Formula & Space group & measured & Theory & Result \\
\hline
CuAsTeSe & P21/m & - & r2SCAN meta-GGA & density 5.91 g/cm³; energy above competing phases 77 meV/atom; cohesive energy 2.94 eV/atom; states at Fermi level 0.06 per eV per atom \\
CrMo8O27 & Ama2 & - & r2SCAN+U & density 4.46 g/cm³; energy above competing phases 56 meV/atom \\
RbTeO3 & I4mm & - & r2SCAN meta-GGA & density 5.11 g/cm³; energy above competing phases 73 meV/atom; cohesive energy 3.65 eV/atom \\
Si3As4O12 & C2 & - & r2SCAN+rVV10 & density 3.50 g/cm³; energy above competing phases 29 meV/atom; cohesive energy 5.28 eV/atom \\
zinc-blende cadmium monosulfide & - & density = 4.82 g/cm³ (cubic); CdS (P63mc): cohesive energy = 538 kJ/mol (heats of formation) & r2SCAN+rVV10 & density 4.80 g/cm³; energy above competing phases -394 meV/atom; cohesive energy 2.97 eV/atom \\
Cs4AgNi2AuO8 & Cm & - & r2SCAN+U & density 4.83 g/cm³; energy above competing phases 22 meV/atom \\
SrLaZnTl & Cmcm & - & r2SCAN meta-GGA & density 6.37 g/cm³; energy above competing phases 45 meV/atom; cohesive energy 2.72 eV/atom; states at Fermi level 0.72 per eV per atom \\
orthorhombic tin(II) tungstate & - & - & r2SCAN+U & density 7.37 g/cm³; energy above competing phases 8 meV/atom \\
Te7S & P3221 & - & r2SCAN+rVV10 & density 5.73 g/cm³; energy above competing phases 36 meV/atom; cohesive energy 2.54 eV/atom \\
Ag2HgAl2 & I4/mmm & - & r2SCAN+rVV10 & density 8.95 g/cm³; energy above competing phases 67 meV/atom; cohesive energy 2.88 eV/atom; states at Fermi level 0.35 per eV per atom \\
GeS2 & I-42d & GeS2 (orthorhombic, Fdd2): density = 3.01 g/cm³; GeS2 (phase not stated): cohesive energy = 3.63 eV per atom (heats of formation) & r2SCAN meta-GGA & density 3.13 g/cm³; energy above competing phases 7 meV/atom; cohesive energy 3.66 eV/atom \\
Fe2Pd & Fd-3m & - & r2SCAN meta-GGA & density 9.25 g/cm³; energy above competing phases 73 meV/atom; cohesive energy 4.49 eV/atom; states at Fermi level 0.48 per eV per atom \\